Simulation summary

crystal & case & functional & remark & result \\
\hline
α-cristobalite SiO$_2$(101) terminated by 4.9 non-geminal single silanol groups per nm² & reaction O-Mn(C5H5)* + H2O → O-Mn(OH)* + CpH (co-reactant's ligand exchange; following O-H* + MnCp2 → O-Mn(C5H5)* + CpH; the grafted Mn is bonded to one O and one OH of the surface), A = 1.63 nm² per surface cell & r2SCAN+rVV10 & this method missed its lab check on barriers; a lower path may exist; the reference surface isn't in its lowest form; the reference surface relaxed to a lower form & activation barrier (from the adsorbed state) 0.62 eV; transition-state energy (relative to the separated reactants) -0.15 eV; reverse barrier (from the adsorbed products) 0.50 eV; overall barrier (largest rise from any state to a later one, desorption included) 0.92 eV \\
Si(100)-2×1 slab with the dangling bond of every dimer atom saturated by one H & reaction Si-H* + Ti(NMe2)4 → Si-NMe2* + TiH(NMe2)3 (ligand's swap with surface hydrogen), in-plane supercell area of 1.18 nm² & HSE06-D3(BJ)//r2SCAN+rVV10 with a ωB97M-V cluster correction & not checked against measurements & activation barrier (from the adsorbed state) 0.97 eV; transition-state energy (relative to the separated reactants) 0.24 eV; reverse barrier (from the adsorbed products) 0.64 eV; overall barrier (largest rise from any state to a later one, desorption included) 1.05 eV \\
hydrogen-terminated Ge(001)-2×1 surface & reaction GaCH3(g) + H* → GaH(CH3)* (insertion in a surface bond) at a surface Ge atom, A = 2.56 nm² per surface cell & RPBE//r2SCAN+rVV10 & not checked against measurements; a lower path may exist & activation barrier (from the adsorbed state) 0.56 eV; transition-state energy (relative to the separated reactants) 0.55 eV; reverse barrier 1.37 eV \\
β-Si3N4(0001) with 6.0 OH and 6.0 NH per nm² & etch step (*N)2(*NH)SiF + HF(g) → (*N)(*NH)SiF2 + *NH (HF breaking the Si-N back bond (to *N)), 1.50 nm² cell & HSE06-D3(BJ)//r2SCAN+rVV10 & r2SCAN+rVV10 missed its lab check on barriers; a higher saddle may lie on the way; the saddle may be that of another motion; the surface is metastable, as it has a lower form & activation barrier (from the adsorbed state) 1.41 eV \\